First-principles data

r2SCAN+rVV10 predicts that the reaction Si-H + HCl → Si-Cl + H2 of one molecule with one Si-H bond in amorphous Si40C44H60 (SiC:H, [H] = 42 at.%) (at one 1.49 Å bond picked for a low transition state, with the attacked Si bonded to 1 H and 3 C, and the leaving H to 1 Si, in the product) (remark: the glass is a bond-switching model) has an internuclear distance r between the attacked silicon and the chlorine of the attacking molecule of 2.08 Å.
r2SCAN+rVV10 predicts that the reaction Si-H + HCl → Si-Cl + H2 of one molecule with one Si-H bond in hydrogenated amorphous silicon carbonitride (SiCN:H) with 39% H (modelled as Si36N22C28H54) (at one 1.5 Å bond picked for a low transition state, with the attacked Si bonded to 1 H, 2 N and 1 C, and the leaving H to 1 Si, in the product) (remark: the glass is a bond-switching model) has an internuclear distance r between the attacked silicon and the chlorine of the attacking molecule of 2.13 Å.
r2SCAN+rVV10 predicts that the reaction Si-CH3 + HCl → Si-Cl + CH4 of one molecule with one Si-CH3 bond in methyl-terminated OSG (SiCOH) with Me/Si = 1.0 (Si22C22O33H66 cell) (in the product state for a single 1.85 Å bond selected for its low transition-state energy, attacked Si coordinated by 2 O and 2 C, leaving C by 3 H and 1 Si at 111°, 111° and 113° to that bond) (remark: the glass is a bond-switching model) has an internuclear distance r between the attacked silicon and the chlorine of the attacking molecule of 2.05 Å.
r2SCAN+rVV10 gives the reaction Si-OH + HCl → Si-Cl + H2O of one molecule with one Si-OH bond in SiO2 (amorphous, Si:OH = 6:1, model formula Si36O75H6) (at one 1.61 Å bond picked for a low transition state, with the attacked Si bonded to 4 O, and the leaving O to 1 H and 1 Si at an angle of 125° to the bond, in the product) (remark: the glass is a bond-switching model) an internuclear distance r between the attacked silicon and the chlorine of the attacking molecule of 2.01 Å.
r2SCAN+rVV10 predicts that the reaction Si-CH3 + HCl → Si-Cl + CH4 of one molecule with one Si-CH3 bond in low-k organosilicate glass (SiCOH) with a 1:3 CH3:Si ratio (Si30C10O55H30 supercell) (at one 1.84 Å bond picked for a low product, with the attacked Si bonded to 3 O and 1 C, and the leaving C to 3 H and 1 Si at angles of 111°, 111° and 111° to the bond, in the product) (remark: the glass is a bond-switching model) has an internuclear distance r between the attacked silicon and the chlorine of the attacking molecule of 2.04 Å.